Simulation summary

With r2SCAN with a full core hole, we obtain for an O atom (neighbours Ga at 1.84 Å (which has 4 O), Zn at 1.88 Å (3 O), Ga at 1.98 Å (3 O); 3.1 Å from the defect) at an O vacancy (charge 0; the missing O was bonded to 1 Ga and 2 Zn; nearest metals Ga at 1.5 Å, Zn at 1.7 Å, Zn at 2.8 Å, In at 3.1 Å and Ga at 3.6 Å) in a-InGaZnO4 at a low density of 4.75 g/cm³ (broadening = 1 eV, energy calibrated to expt. ZnO peak) (remark: not checked against measurements; a learned potential made the glass) a peak cross-section of the O K-edge absorption (1st of 3 peaks) of 1.26 Mb, a peak cross-section of the O K-edge absorption (2nd of 3 peaks) of 0.89 Mb and a peak cross-section of the O K-edge absorption (3rd of 3 peaks) of 0.55 Mb.

With r2SCAN with half a core hole, we obtain for an O atom (neighbours In at 2.07 Å (which has 5 O), In at 2.12 Å (6 O), In at 2.23 Å (5 O), In at 2.28 Å (5 O); 2.43 Å from the defect) at an O vacancy (charge +2; the missing O was bonded to 3 In; nearest metals In at 2.1 Å, In at 2.4 Å, In at 2.5 Å, Ga at 3.1 Å and Zn at 3.5 Å) in amorphous In-Ga-Zn oxide (In:Ga:Zn = 5:1:3) (1 eV broadening, energy scale calibrated to ZnO's measured peak) (remark: not checked against measurements; a learned potential made the glass) a peak cross-section of the O K-edge absorption (1st of 5 peaks) of 0.94 Mb, a peak cross-section of the O K-edge absorption (2nd of 5 peaks) of 0.85 Mb, a peak cross-section of the O K-edge absorption (3rd of 5 peaks) of 0.86 Mb, a peak cross-section of the O K-edge absorption (4th of 5 peaks) of 0.76 Mb and a peak cross-section of the O K-edge absorption (5th of 5 peaks) of 0.63 Mb.